Calculated properties

At the rev-vdW-DF2 level, SiH3SiH2SiH2 adsorbed on Si-terminated Mo3Si(110) precovered with 3.7 PF3 per nm² (1.35 nm² cell) shows a shortest Si–Mo bond length between adsorbate and surface of 2.56 Å, a shortest bond between an Si atom of the adsorbate and an Si atom of the surface of 2.52 Å, a shortest H–Mo bond length between adsorbate and surface of 1.76 Å, a longest intra-adsorbate Si-H bond length of 1.84 Å and a longest Si-Si bond length in the adsorbate of 2.46 Å.

According to rev-vdW-DF2, SiH₂Br₂* on Si-terminated Mo₅Si₃(110) has a shortest Si–Mo bond length between adsorbate and surface of 2.52 Å, a shortest H–Mo bond length between adsorbate and surface of 1.79 Å, an adsorbate Br–Si bond length of 2.26 Å and a longest intra-adsorbate Si-H bond length of 1.72 Å.